Computed values

Q: What does r2SCAN meta-GGA give for Cu<sub>5</sub>Ta (space group C2/m, monoclinic)?
A: The R at 589 nm is 60.46 %, the RI at 589 nm is 2.556, the k at 589 nm is 3.635, the RI at 193 nm is 1.375 and the k at 193 nm is 1.930.

Task: estimate the HSE06+BSE result for La<sub>2</sub>MoO<sub>6</sub> (space group I-42m, tetragonal).
Answer: R at 589 nm 12.88 % and RI at 589 nm 2.119

Q: What does HSE06 hybrid DFT give for Na<sub>2</sub>PbSe<sub>4</sub>Si (space group I-42m, tetragonal) (remark: doubtful: two programs disagree under PBEsol)?
A: The R at 589 nm is 22.41 % and the k at 589 nm is 0.001.

Task: estimate the r2SCAN meta-GGA result for S<sub>2</sub>Se<sub>5</sub>TeTi<sub>4</sub> (space group P3m1, trigonal).
Answer: R at 589 nm 38.84 %, RI at 589 nm 2.469, k at 589 nm 2.029, RI at 193 nm 1.265 and k at 193 nm 1.694